Simulation summary

Nb2V2CN3 (space group Cmmm, No. 65)
functional: r²SCAN
formation energy: -1.03 eV per atom

Ag2CdSnSTe3 (space group P1)
functional: r²SCAN
energy relative to the Cm order with 67% unlike pairs: -5.411 meV/atom

HRhS2 (space group Pmn21, No. 31), (010) in-plane biaxial strain of -0.8%
functional: sX-LDA
calculated smallest direct gap: 1.557 eV

barium magnesium copper phosphide (BaMgCu5P2) (space group P4/mmm, No. 123), lattice fixed to that of BaMgNi5P2
functional: GGA-PBEsol
mean distance to the nearest neighbour: 2.434 Å
mean distance from the Cu site to its first shell of neighbours: 2.508 Å

Au-Pd compound AuPd4 (space group Immm, No. 71)
functional: HSE
remark: doubtful: it relaxed to a cell whose proportions differ from the given one's by over 8%
volume: 15.5 Å³ per atom

Ca4H6BrCl (space group C2/m, No. 12), uniaxially strained by -3% along [010]
functional: MS0
electron effective mass: 0.66 electron masses

Fe-Pt compound Fe2Pt7 (space group Fmmm, No. 69)
functional: GGA-PBEsol
lowest optical phonon at the zone centre (negative if imaginary): 90.98 cm⁻¹

AlB2N3 (space group P63/m, No. 176)
functional: rVV10
calculated band gap: 2.92 eV